DFT results

r2SCAN meta-GGA predicts that the F-S pair, with F off-centre on a vacant Ru site and S on the Ru site, in hexagonal Ru (P6_3/mmc) (supercell of 96 sites, pair distance 2.53 Å, ideal sites 2.71 Å apart, no shared host neighbours, F with 3 neighbouring Ru) has a d_min(S-Ru) of 2.28 Å and an off-center displacement of S of 0.62 Å.